Calculated properties

We ran r2SCAN with HSE06 band edges on interstitial vanadium in β-AgVO3 (Cm, monoclinic) and found that its (+4/+5) thermodynamic transition level above the valence band edge is 0.84 eV and its (+3/+4) thermodynamic transition level above the valence band edge is 0.96 eV.

We ran r2SCAN shifted to the HSE06 gap on Rb4RuO5 (C2, monoclinic) and found that its index of refraction at 589 nm along a principal axis tilted 5° from b is 1.88, its n(589 nm) at 59° from the a axis is 1.91 and its 589 nm refractive index for polarization 20° off the c-axis is 2.11.

When the Mössbauer hyperfine parameters of 193Ir in La2IrGa12 (P4/nbm, tetragonal) is calculated with DFT-r2SCAN, the nuclear quadrupole splitting of Ir is 0.33 mm/s, the Vzz(Ir) is 2.14 ×10²¹ V/m² and the η of the EFG at Ir is 0.00.

We ran r2SCAN + spin-orbit coupling on LaMn2Ni3 (P6/mmm, hexagonal) and found that its magnetic anisotropy energy (MAE) is -0.097 meV per magnetic atom.

We ran DFT-r2SCAN on the 197Au Mössbauer spectrum of LaPdAuAl2 (P4/nmm) and found that its nuclear quadrupole splitting of Au is -0.95 mm/s, its Vzz(Au) is -8.98 ×10²¹ V/m² and its η of the EFG at Au is 0.00.

We ran r2SCAN+rVV10 on tetragonal NbAs(001)/hexagonal SrIn2P2(0001) (remark: this method failed a lab check: work of separation) and found that its work of separation is 1.48 J m-2.

When Ni4IrPd3 (I4/mmm) is calculated with DFT-r2SCAN, the Vzz(Ir) is 5.01 ×10²¹ V/m² and the η of the EFG at Ir is 0.00.

We ran r2SCAN + spin-orbit coupling on ScFe5Al7 (Imm2) and found that its MCA constant is 0.53 MJ/m³, its magnetic anisotropy energy (MAE) is 0.12 meV per magnetic atom, its magnetocrystalline anisotropy field μ₀H_A is 2.0 T, its magnetic hardness parameter √(K/(μ₀M_s²)) is 1.24 and its BH_max limit is 85 kJ/m³.

We ran DFT-HSE06 on an O monovacancy (V_O) in Mg2SiO4 (P-3m1, trigonal) (6i position, fractional coordinates 0.19, 0.81, 0.22) (remark: further charges may be stable) and found that its (0/+2) thermodynamic transition level above the valence band edge is 3.51 eV and its (0/+2) thermodynamic transition level below the conduction band edge is 3.16 eV.

We ran DFT-r2SCAN on the Mössbauer hyperfine parameters of 197Au in Zr2Co2Au (P4/mbm, tetragonal) and found that its nuclear quadrupole splitting of Au is 3.25 mm/s, its Vzz(Au) is 30.7 ×10²¹ V/m² and its η of the EFG at Au is 0.00.

We ran DFT-r2SCAN on La2Pt3AuGa4 (P-4m2, tetragonal) and found that its Au quadrupolar coupling constant CQ (absolute value) is 90.2 MHz and its Au NQR frequency ν_NQR (highest line) is 45.1 MHz.

We ran r2SCAN+rVV10 on Ba6RhP2 (C2/m, monoclinic) and found that its net magnetization is 0.00 μB per atom.

When antiperovskite Sr3BiN(110)/cubic InSb(110) is calculated with r2SCAN+rVV10 with HSE06 band edges (remark: this method missed its lab check), the valence-band offset (film minus the substrate) is 0.13 eV.

When Ni3B (Cmcm, orthorhombic) is calculated with DFT-r2SCAN, the spectral extent of optical hyperbolicity is 0.00 eV.

When C8H8N2O4 (P-1, triclinic) is calculated with r2SCAN+rVV10 shifted to the HSE06 gap, the νd is 6.5.

When LiNO3 (R-3c, rhombohedral) (evaluated at temperature T = 300 K) is calculated with DFT-r2SCAN, the ω at 50% κph accumulation is 114 cm⁻¹.

When PbAl2O4 (Ama2) is calculated with DFT-r2SCAN, the per-axis rms displacement of Pb atoms from equilibrium at 298 K is 0.097 Å, the per-axis rms displacement of Al atoms from equilibrium at 298 K is 0.076 Å and the per-axis rms displacement of O atoms from equilibrium at 298 K is 0.101 Å.

We ran DFT-r2SCAN on the 189Os Mössbauer spectrum of TbOsB2 (Pnma) and found that its nuclear quadrupole coupling constant of osmium is 11.65 mm/s, its Vzz(Os) is 16.4 ×10²¹ V/m² and its η of the EFG at Os is 0.75.

We ran DFT-r2SCAN on the Mössbauer hyperfine parameters of 193Ir in ErIrSi (Pnma, orthorhombic) and found that its nuclear quadrupole splitting of Ir is -2.60 mm/s, its Vzz(Ir) is -14.9 ×10²¹ V/m² and its η of the EFG at Ir is 0.91.

When a Fe3Si/ZnO(000-1) stack is calculated with DFT-r2SCAN, the interface energy is 1.08 J m-2.

When antisite Bi on the vanadium sublattice (Bi_V) in tetragonal scheelite BiVO4 (I4_1/a, tetragonal) (under the most favorable growth conditions for the defect) is calculated with r2SCAN with HSE06 band edges (remark: further charges may be stable), the defect formation energy at the valence band maximum (q = 0) is 1.96 eV, the defect formation energy at the valence band maximum (q = -1) is 3.69 eV and the defect formation energy at the valence band maximum (q = -2) is 5.24 eV.

When a Pd/Cd2SeTe(001) stack is calculated with r2SCAN with HSE06 band edges (remark: this method failed a lab check: a barrier's change between two contacts on one III–V crystal; this method failed a lab check: a barrier's change between two nitrides or other such compounds on Si or Ge), the n-type SBH is 0.19 eV.

When Mo on V's site in NaVO2F2 (P21) (in the growth that favours it most) is calculated with r2SCAN with HSE06 band edges (remark: further charges may be stable; Its formation energy is below zero at every Fermi level, so either the crystal takes up this defect in bulk, or a competing phase that would limit it isn't listed), the defect formation energy at the valence band maximum (q = +1) is -2.95 eV and the defect formation energy at the valence band maximum (q = 0) is -0.20 eV.

When CaAl2SiN4 (Pmn21) is calculated with DFT-r2SCAN (remark: signs depend on the cell's orientation), the SHG coefficient d33 is -0.71 pm/V and the SHG coefficient d32 is 0.53 pm/V.

When Nb incorporated on the W sublattice (Nb_W) in double perovskite Ca3WO6 (under the most favorable growth conditions for the defect) is calculated with r2SCAN with HSE06 band edges (remark: further charges may be stable), the defect formation energy at the valence band maximum (q = 0) is 1.53 eV and the defect formation energy at the valence band maximum (q = -1) is 2.58 eV.

We ran r2SCAN+rVV10 on BSeF (P3m1) and found that its per-axis rms displacement of B atoms from equilibrium at 298 K is 0.110 Å, its per-axis rms displacement of Se atoms from equilibrium at 298 K is 0.107 Å and its per-axis rms displacement of F atoms from equilibrium at 298 K is 0.153 Å.

When FeTa2S4 (P-3m1, trigonal) is calculated with DFT-r2SCAN, the antiferromagnetic transition temperature is 125 K, the mean-field critical temperature is 153 K, the Curie–Weiss temperature is 120 K and the width of the magnon spectrum is 33 meV.

When Ir3Si7 (Im-3m, cubic) is calculated with DFT-r2SCAN, the Vzz(Ir) is -1.03 ×10²¹ V/m², the η of the EFG at Ir is 0.00, the Ir quadrupolar coupling constant CQ (absolute value) is 20.3 MHz and the Ir NQR frequency ν_NQR (highest line) is 10.1 MHz.

We ran HSE06 + spin-orbit coupling on electrons in Be2Sn2AsP3 (C2) and found that its max. power factor/τ (T = 300 K) is 8.5 ×10¹⁰ W/(m K² s), its max. power factor/τ (T = 600 K) is 33 ×10¹⁰ W/(m K² s) and its max. power factor/τ (T = 900 K) is 71 ×10¹⁰ W/(m K² s).

We ran r2SCAN+rVV10 on orthorhombic InPO4(011)/orthorhombic K2S3(010) and found that its work of separation is 0.78 J m-2.

When CuAuIn (Imma, orthorhombic) is calculated with DFT-r2SCAN, the Au quadrupolar coupling constant CQ (absolute value) is 371 MHz, the Au NQR frequency ν_NQR (highest line) is 186 MHz and the η of the EFG at In is 0.10.

When Ir incorporated on the La sublattice (Ir_La) in hexagonal La2O3 is calculated with DD-RSH-CAM, the (-2/-1) thermodynamic transition level above the valence band edge is 3.92 eV and the (-2/-1) thermodynamic transition level below the conduction band edge is 2.37 eV.